Simulation summary

Formula	Symmetry	Method	Electrons per atom (filled shells, Ga 4p)	Band centre from the Fermi level (filled shells, Ga 4p) [eV]	Electrons per atom (filled shells, Al 3p)	Band centre from the Fermi level (filled shells, Al 3p) [eV]
monoclinic AgZn<sub>2</sub>GaAl	P2<sub>1</sub>/m, no. 11	r²SCAN	2.6	-3.31	2.5	-3.92